DFT results

Within r2SCAN, GaIn2Au4 [Cmcm] is found to have a density of states at the Fermi level with spin-orbit coupling of 0.33 per eV per atom.
Ta3Co3C [Fd-3m] was studied in r2SCAN, where its plasma frequency ωp equals 2.57 eV, its vF,rms equals 1.84 ×10⁵ m/s, its product of electrical resistivity ρ and carrier mean free path λ equals 15.5 ×10⁻¹⁶ Ω m² and its spin polarization P of the electric current equals 39 %.
Ni6CrMo [Fmmm] was studied in r2SCAN, where its nearest-neighbour spacing d(Ni–Ni) equals 2.43 Å, its closest Cr–Ni contact distance equals 2.50 Å and its closest Mo–Ni contact distance equals 2.51 Å.
Sn2Ni2ScLa [P-3m1] was studied in r2SCAN, where its density of states at the Fermi level with spin-orbit coupling equals 0.41 per eV per atom.
Within r2SCAN+rVV10, C30H10Eu4O26 [P-1] is found to have a Bader volume averaged over Eu sites of 14.3 Å³, a Bader volume averaged over H sites of 4.6 Å³, a Bader volume averaged over C sites of 8.2 Å³ and a Bader volume averaged over O sites of 14.6 Å³.
MnB2I8 [C2/m] was studied in r2SCAN+U+rVV10 shifted to the HSE06 gap, where its refractive index extrapolated to infinite wavelength equals 2.09, its optical permittivity ε_opt equals 4.38, its refractive index at 589 nm equals 2.18, its long-wavelength refractive-index anisotropy equals 0.094, its birefringence Δn at 589 nm equals 0.119 and its Abbe number equals 18.
Al2VNb [P4/mmm] was studied in r2SCAN, where its reflectance at a wavelength of 450 nm equals 50 %, its reflectance at a wavelength of 550 nm equals 56 %, its reflectance at a wavelength of 633 nm equals 60 % and its reflectance at a wavelength of 650 nm equals 61 %.
Within r2SCAN, Rh6SrGe4 [P-6m2] is found to have a closest Rh–Ge contact distance of 2.49 Å and a closest Sr–Ge contact distance of 3.15 Å.